First-principles data

(001)-oriented polar orthorhombic Hf₀.₅Zr₀.₅O₂ (space group Pca2_1) between short-circuited (110)-oriented molybdenum electrodes, 8-cation-plane ordered-alloy film, bcc Mo electrodes strained to the film's in-plane lattice, abrupt monodomain model, P referenced to cubic fluorite, top electrode's interfacial plane replaced by Ti, polarization directed toward the top interface by r2SCAN+rVV10 (remark: not checked against measurements; a band edge is near the Fermi level in r2SCAN+rVV10, so carriers may spill into the film) -> out-of-plane polarization Pz of the film's central structure, evaluated at zero field with cubic fluorite as the reference 42.7 μC/cm², displacement field D in the middle of the film 39.7 μC/cm²